Simulation summary

rigid-ion Morse (force field) run on fluorite-type silicon dioxide finished: energy relative to the P3121 structure = 1207 meV/atom
BLYP run on α-boric oxide, starting from the P31 structure (remark: doubtful: it includes the strain energy of another functional's geometry) finished: energy relative to the P3121 structure = -0.05 meV/atom
r2SCAN-L run on germanium(IV) sulfide (GeS2) (No. 194) (remark: doubtful: it includes the strain energy of another functional's geometry) finished: energy relative to the P3121 structure = 412.0 meV/atom
rigid-ion Morse (force field) run on rutile-type zirconium oxide finished: energy relative to the P3121 structure = -867.0 meV/atom